Computed values

MgSb2H2F14 (space group Pnma)
functional: r²SCAN
electron density of states mass: 1.0 m_e
effective density of conduction states at 300 K: 2.5e+19 per cm³
distance to the next conduction band: 0.18 eV
hole density of states mass: 38 m_e
effective density of valence states at 300 K: 5.9e+21 per cm³
distance to the next valence band: 0.00 eV